First-principles data

polar orthorhombic hafnia [#29] / revTPSS / energy relative to the P21/c structure 18.27 meV/atom